{"formula": "Ga2AlPAs2", "sg": "#119", "xc": "DFT-LDA", "mean electron mass [m_e]": 0.08}
{"formula": "In4GaAlN6", "sg": "#8", "case": "-3.6% strain along [100], no Poisson relaxation", "xc": "r²SCAN", "mean electron mass [m_e]": 0.12}